First-principles data

Task: estimate the DFT (r2SCAN) result for Sc8SiSe4S3 (space group #166).
Answer: unscreened Drude plasma energy 3.65 eV, smallest eigenvalue of the unscreened plasma frequency tensor 2.88 eV, energy of the lowest plasmon mode 18.68 eV, solar absorptance αs (opaque) 51 %, luminous transmittance of a 10 nm thick film 53 % and hyperbolic bandwidth 0.25 eV

Task: estimate the r2SCAN+rVV10 result for K3TaTeSe3 (space group #160).
Answer: E above hull 3 meV/atom, atomization energy per atom 3.93 eV atom⁻¹, crystal density 4.15 g/cm3 and DFT+SOC formation energy -1.213 eV atom⁻¹

Q: What does r2SCAN+SOC give for Cs3TlZn2Br8 (space group #164)?
A: The spin-splitting energy ΔE (VB) is 0.00 meV, the k-linear spin-splitting coefficient of the valence band is 0.00 eV Å, the magnitude of the conduction-band spin splitting is 0.00 meV and the CB spin-splitting coefficient α is 0.00 eV Å.

Task: estimate the DFT (r2SCAN) result for AgAuZn3 (space group #62).
Answer: hyperbolic bandwidth 0.00 eV and mean interband ε″ (800–2500 nm) 56

Q: What does DFT (r2SCAN) give for Cu2ZnSnSe3S (space group #1)?
A: The 45 component of the elastic stiffness tensor in Voigt notation is -0.3 GPa, the 46 component of the elastic stiffness tensor in Voigt notation is -0.7 GPa and the 56 component of the elastic stiffness tensor in Voigt notation is 0.0 GPa.

Q: What does DFT (r2SCAN) give for Fe5Rh (space group #12)?
A: The average partial charge on iron by Bader partitioning is 0.16 e and the average partial charge on rhodium by Bader partitioning is -0.78 e.

Q: What does DFT (r2SCAN) give for MnSbS2 (space group #166)?
A: The R(450 nm) is 46 %, the R(550 nm) is 48 %, the R(633 nm) is 54 % and the R(650 nm) is 53 %.

Q: What does DFT (r2SCAN) give for ZrPt5Zn4 (space group #123)?
A: The net spin moment is 0.04 μB per atom.

Task: estimate the DFT (r2SCAN) result for Sr2AgZn7 (space group #115).
Answer: bulk modulus B 56 GPa

Q: What does DFT (r2SCAN) give for TbIrGe (space group #62) (remark: metallic, and in good metals electrons carry most of the heat)?
A: The Pugh's ratio B/G is 2.13, the longitudinal elastic wave velocity (vl) is 4.34 km s⁻¹, the sound velocity vT (shear mode) is 2.33 km s⁻¹, the mean sound speed is 2.60 km s⁻¹, the ΘD is 292 K and the κL,min is 0.71 W m⁻¹ K⁻¹.

Q: What does DFT (r2SCAN) give for CeAg2Ge2 (space group #139)?
A: The log-log slope of magnetic moment versus volume is 0.59 and the bulk modulus (K) is 86.0 GPa.

Task: estimate the r2SCAN+rVV10 result for CaMgBi2 (space group #129).
Answer: abs(CQ) for Mg 0.490 MHz and highest nuclear quadrupole resonance frequency of magnesium 0.147 MHz

Q: What does DFT (r2SCAN) give for K2Cu3Zn(PO4)3F (space group #11)?
A: The Pugh's ratio B/G is 1.71, the longitudinal elastic wave velocity (vl) is 4.66 km s⁻¹, the sound velocity vT (shear mode) is 2.67 km s⁻¹, the mean sound speed is 2.97 km s⁻¹, the ΘD is 379 K and the κL,min is 1.0 W m⁻¹ K⁻¹.

Q: What does DFT (r2SCAN) give for BaScIn2 (space group #123)?
A: The R(450 nm) is 47 %, the R(550 nm) is 56 %, the R(633 nm) is 59 % and the R(650 nm) is 60 %.

Task: estimate the DFT (r2SCAN) result for LaNi4B4 (space group #86).
Answer: 16 component of the elastic stiffness tensor in Voigt notation 29.6 GPa

Task: estimate the DFT (r2SCAN) result for Rb2ZrH6 (space group Ama2).
Answer: Rb-site Vzz 8.00 ×10²¹ V/m², quadrupole asymmetry parameter for rubidium 0.57, abs(CQ) for Rb 25.8 MHz, highest nuclear quadrupole resonance frequency of rubidium 13.6 MHz, Zr-site Vzz 5.43 ×10²¹ V/m² and quadrupole asymmetry parameter for zirconium 0.96